First-principles data

* AsTe3 in #123: DFT (r2SCAN) density of states within about 0.2 eV of the Fermi level 0.516 states/eV per atom, mean Fermi velocity 12.88 10⁵ m/s
* CaZn2GeSi in #119: DFT (PBEsol) density of states within about 0.2 eV of the Fermi level 0.170 states/eV per atom, Drude plasma energy (mean over directions) 5.505 eV, Drude plasma energy (in the basal plane) 6.609 eV, Drude plasma energy (along c) 1.888 eV, resistivity times mean free path, ρλ (mean over directions) 16.95 10⁻¹⁶ Ω m², resistivity times mean free path, ρλ (in the basal plane) 11.88 10⁻¹⁶ Ω m²
* BaCo2Sb2 in #139, on the lattice of BaRh2Sb2: PBEsol+SOC density of states within about 0.2 eV of the Fermi level 0.788 states/eV per atom, largest spin moment on one atom 0.536 μB, largest orbital moment on one atom, in size 0.035 μB
* Ti2AuNi3Al2 in P-4m2: DFT (LDA) density of states within about 0.2 eV of the Fermi level 0.778 states/eV per atom
* Zr6PtSb2 in #189, +3.6% biaxial strain in the (11-20) plane, other dimensions held: MS-B86bl density of states within about 0.2 eV of the Fermi level 0.739 states/eV per atom, energy relative to the unstrained cell 43.89 meV/atom, mean in-plane stress, positive in tension 8.329 GPa
* Mo3Co2Ni in #187: WC density of states within about 0.2 eV of the Fermi level 1.048 states/eV per atom, spin polarisation near the Fermi level -7.31 %, largest spin moment on one atom 0.505 μB
* Ta2Li in #11, at 5 GPa: DFT (PBEsol) density of states within about 0.2 eV of the Fermi level 0.921 states/eV per atom
* L12 Pt3Ag, +2.4% biaxial strain in the (001) plane: SCAN density of states within about 0.2 eV of the Fermi level 0.808 states/eV per atom, mean Fermi velocity 4.472 10⁵ m/s
* Y3RuAl3Sn2 in #189, on the lattice of Sc3RuAl3Sn2: DFT (LDA) density of states within about 0.2 eV of the Fermi level 0.400 states/eV per atom
* ordered In0.5Ga0.5P0.5Sb0.5 in #160, on the lattice of InGaAsSb: hybrid DFT (HSE06) density of states within about 0.2 eV of the Fermi level 0.065 states/eV per atom
* D019 WCo3 in P63/mmc, -1% uniaxial strain along [0001]: WC density of states within about 0.2 eV of the Fermi level 0.726 states/eV per atom, spin polarisation near the Fermi level -4.84 %, largest spin moment on one atom 0.344 μB
* Pt2Te in P63/mmc: hybrid DFT (HSE06) density of states within about 0.2 eV of the Fermi level 0.398 states/eV per atom
* Au2AgGa in P4/mmm: DFT (LDA) density of states within about 0.2 eV of the Fermi level 0.369 states/eV per atom, mean Fermi velocity 9.386 10⁵ m/s
* Ge2Si2C in #160, +2.4% biaxial strain in the (0001) plane: hybrid DFT (HSE06) density of states within about 0.2 eV of the Fermi level 0.081 states/eV per atom, energy relative to the unstrained cell 11.91 meV/atom, mean in-plane stress, positive in tension 4.547 GPa
* PtPdTl in #12: optB86b-vdW density of states within about 0.2 eV of the Fermi level 0.336 states/eV per atom
* kotulskite (palladium monotelluride) in #194, +1% biaxial strain in the (0001) plane: rev-vdW-DF2 density of states within about 0.2 eV of the Fermi level 0.549 states/eV per atom, mean Fermi velocity 5.564 10⁵ m/s, energy relative to the unstrained cell 2.091 meV/atom, mean in-plane stress, positive in tension 1.428 GPa